Simulation summary

Crystal	Symmetry	System	Method	Remark	Result
In7Te10	R32	Ti on the In site (Ti_{In}) (site 1 of 3), 1 in 14	GGA-PBEsol	-	net spin moment of the cell 1 μB; largest spin moment on one atom 0.799 μB
Si3C (11-20) surface	P-6m2	8.5 Å film	HSE	-	calculated smallest direct gap 0.764 eV
tetragonal LaNbO4	-	Re on the Nb site (Re_{Nb}), 1 in 8	SCAN+rVV10	doubtful: it includes the strain energy of another functional's geometry	substitution energy 6.15 eV
YZnSn2	P4/nmm	(100) surface, 4.3 Å film	optB88-vdW	-	density of states within about 0.2 eV of the Fermi level 0.787 states/eV per atom
ordered RuAl1.5Ga0.5	C2	-	r²SCAN	-	formation energy -0.70 eV per atom
Sr3Pt4Ge2 (110) surface	C2/m	7.9 Å film	r2SCAN+D3(BJ)	-	density of states within about 0.2 eV of the Fermi level 0.470 states/eV per atom
Sc2Pd2Sn (0001) surface	R-3m	14.7 Å film	r2SCAN+SOC	-	surface energy 1.36 J/m²
Ba2ZnAl7	P-4m2	neutral Ba vacancy (V_{Ba}), 40-atom cell, from the pure elements	optPBE-vdW	doubtful: it includes the strain energy of another functional's geometry	formation energy 3.20 eV
Sr5Au2Sn5	C2/m	-	r²SCAN	-	lattice constant a 16.73 Å; lattice constant b 4.938 Å; lattice constant c 11.06 Å
Ag2Cu3NiSn2	Pm	neutral Ni vacancy (V_{Ni}), 32-atom cell, from the pure elements	GGA-PBEsol	-	formation energy 0.54 eV
TaNi5 (100) surface	Cmmm	9.0 Å film	GGA-PBEsol	-	density of states within about 0.2 eV of the Fermi level 0.896 states/eV per atom
PtNi5	P4/mmm	-	HSE	-	net magnetic moment 0.78 μB per atom
Sc2AgGa (110) surface	P4/mmm	4.7 Å film	r²SCAN	-	work function 3.83 eV
HfCu2Al (10-10) surface	P63/mmc	10.8 Å film	rev-vdW-DF2	-	density of states within about 0.2 eV of the Fermi level 0.518 states/eV per atom
La6IrTe2	P31m	neutral Ir-on-Te antisite defect (Ir_{Te}), 27-atom cell, from the pure elements	r²SCAN	-	formation energy 2.93 eV
Ti4CdCu	Pmmn	-	PET-OMat-S (machine-learned potential)	-	formation energy -0.06 eV per atom